Formula  Symmetry  Theory  Volume [A^3/atom]
K2Na8O5  C2/m  r2SCAN meta-GGA  15.8